PBEsol, with HSE06's band energies run on Ag2SiTe2Se (Cmc2_1) finished: momentum relaxation time of holes = 34 fs, hole mobility from full matrix elements, along the best axis = 120 cm²/(V s), size of the Seebeck coefficient with 10¹⁸ holes per cm³, by that model = 460 μV/K, holes' density-of-states mass on HSE06's bands = 0.93 mₑ, weighted hole mobility, the mobility times the density-of-states mass to the power 3/2 = 67 cm²/(V s)
AMSET without the carriers' screening of phonons (r²SCAN's bands fitted to HSE06's, with spin-orbit coupling) run on BeCdSn2P4 (I-4) finished: share of polar phonons in the pure crystal's scattering of holes at 300 K = 92 %, ratio of the best axis's peak power factor with holes at 300 K by AMSET to the worst axis's at that doping = 1.2, peak power factor with holes at 300 K by AMSET along the best axis = 17.8 μW/(cm K²), conductivity with 10¹⁹ holes per cm³ at 300 K by AMSET = 190 S/cm, mobility with 10¹⁹ holes per cm³ at 300 K by AMSET = 119 cm²/(V s)
r²SCAN run on BaLaSb (I4/mmm) finished: formation energy = -1.08 eV per atom
HSE06 run on EuSnI4 (P2/c) finished: theoretical band gap = 2.69 eV
r²SCAN+rVV10 run on Mg5TeSe4 (I-4m2), (101) surface finished: surface energy = 0.67 J/m²
HSE06 with spin-orbit coupling run on GeF4 (I-43m) finished: theoretical band gap = 7.93 eV
HSE06 with spin-orbit coupling where it matters, at 300 K run on ZnCN2 (I-42d) finished: density-of-states mass of the electrons in HSE06 = 0.78 mₑ
r²SCAN run on BaIn2Te4 (Cccm) (remark: without LO-TO splitting) finished: highest zone-center phonon = 193 cm⁻¹
r²SCAN+rVV10 run on Bi2Ge3S6 (R3m) finished: plasma frequency along a = 1.60 eV, plasma frequency along b = 1.60 eV, plasma frequency along c = 0.57 eV, highest plasma frequency of any direction = 1.60 eV
HSE06 with independent particles, at long wavelengths run on CaMn2F10 (C2) finished: long-wave birefringence by independent particles on HSE06's bands = 0.106, long-wave refractive index by independent particles on HSE06's bands = 1.54
r²SCAN+rVV10 run on MgB2O4 (Pbcn) finished: density = 2.73 g/cm³, energy above competing phases = 69 meV/atom, cohesive energy = 6.41 eV/atom
r²SCAN+rVV10 run on Mg2CdZnS4 (Pmn21), temperature: 300 finished: lattice thermal conductivity along c at 300 K by the Boltzmann equation in r2SCAN = 7.81 W/(m K)
r²SCAN+rVV10, for the best-conducting or the mean polarisation run on CaNi5 (P6/mmm) finished: energy of the lowest plasmon for the best-conducting or the mean polarisation = 8.08 eV
r²SCAN run on dolomite-type CaSn(BO3)2 finished: lattice thermal conductivity along a at 300 K by the Boltzmann equation in r2SCAN = 12.92 W/(m K), lattice thermal conductivity along b at 300 K by the Boltzmann equation in r2SCAN = 12.92 W/(m K), lattice thermal conductivity along c at 300 K by the Boltzmann equation in r2SCAN = 7.66 W/(m K), free path beyond which half of the heat is carried at 300 K by the Boltzmann equation in r2SCAN = 54.1 nm, mean lattice thermal conductivity with one isotope of each element at 300 K by the Boltzmann equation in r2SCAN = 11.48 W/(m K), share of the heat-carrying phonons' scattering that is by four-phonon collisions at 300 K by the Boltzmann equation in r2SCAN = 4.1 %
r²SCAN run on Pr2C2H (P2_1/m), spin-orbit: if heavy finished: resistivity at 300 K of a square wire 8 nm wide in r2SCAN, with any correction for spin-orbit coupling = 28.7 μΩ cm
anisotropic Eliashberg theory in PBEsol run on Ti2CN (R-3m) finished: superconducting temperature by anisotropic Eliashberg theory = 1.8 K
r²SCAN run on WMo4 (C2/m) finished: phonon-limited resistivity at 300 K = 5.8 μΩ cm
r²SCAN run on FeAg (P4/mmm) finished: shear modulus = 47 GPa, Young's modulus = 125 GPa
PBEsol run on Ca4Cu3Ga (Pmm2) finished: shear modulus = 18 GPa, Young's modulus = 48 GPa
Boltzmann equation in r²SCAN+rVV10 run on ordered Mg0.75Zn0.25Se (Pmn2_1), temperature: 300 finished: mean lattice thermal conductivity at 300 K by the Boltzmann equation in r2SCAN = 11.69 W/(m K), lattice thermal conductivity in its worst direction at 300 K by the Boltzmann equation in r2SCAN = 11.48 W/(m K), ratio of the best direction's lattice thermal conductivity to the worst's at 300 K by the Boltzmann equation in r2SCAN = 1.04, mean width of the phonons, as a share of their frequency, in r2SCAN with dispersion forces at 300 K = 0.8 %, share of the lattice thermal conductivity that is tunnelling between modes at 300 K by the Boltzmann equation in r2SCAN = 1.13 %
r²SCAN with the coupling to phonons run on Y2Cu2Si3 (Cmcm) finished: Sommerfeld coefficient γ in r2SCAN, with any correction for spin-orbit coupling = 4.37 mJ/(mol K²)
r²SCAN+rVV10 run on NbCrGe (P-62m) finished: density = 7.83 g/cm³, energy above competing phases = 17 meV/atom, cohesive energy = 5.18 eV/atom, states at Fermi level = 0.71 per eV per atom
r²SCAN+rVV10 with the gap of HSE06, with independent particles run on baddeleyite-type TaON finished: film's extinction coefficient k at 633 nm = 0.00, film's refractive index n at 633 nm = 2.79
Boltzmann equation in r²SCAN+rVV10 run on Ca2Ga2SeS4 (P-3m1) finished: share of the lattice thermal conductivity that is tunnelling between modes at 300 K by the Boltzmann equation in r2SCAN = 2.07 %, ratio of the best direction's lattice thermal conductivity to the worst's at 300 K by the Boltzmann equation in r2SCAN = 6.44, lattice thermal conductivity in its worst direction at 300 K by the Boltzmann equation in r2SCAN = 1.65 W/(m K), mean width of the phonons, as a share of their frequency, at 300 K by the Boltzmann equation in r2SCAN = 1.37 %, mean lattice thermal conductivity in r2SCAN with dispersion forces at 300 K = 7.64 W/(m K)
r²SCAN0, of the electrons alone, at long wavelengths run on BaSi4O9 (P-6c2) finished: birefringence = 0.022, refractive index = 1.620
HSE06, with r²SCAN's spin-orbit correction run on Ga2Si2O7 (C2/c), wavelength: 193, thickness: 2000, diameter: 80, bias: 5, gap: HSE06, bands: semilocal finished: theoretical band gap in the photodiode = 6.06 eV
r²SCANh run on wurtzite ZnO (P6_3mc) finished: static dielectric constant = 8.4; vs lab value: static permittivity = 8.5 (300 K)
r²SCAN run on ZrAuGa (0001) surface (P-6m2) finished: surface energy = 1.67 J/m²
r²SCAN run on Sc6OsSb2 (P-62m) finished: shear modulus = 47 GPa, Young's modulus = 119 GPa
r²SCAN+U run on K2Cr4O13 (Pc) finished: theoretical least direct gap = 2.18 eV
r²SCAN+rVV10 run on Ti3Mo2 (I4/mmm) (remark: the magnetic order is undecided) finished: largest atomic moment = 0.20 μB, magnetisation = 0.09 T, size of the spin polarisation at Fermi level = 1 %, lead of parallel spins over the best other order = 2 meV per magnetic atom
r²SCAN+rVV10 run on RbCaIBr2 (P4mm) finished: shear modulus = 10 GPa, Young's modulus = 26 GPa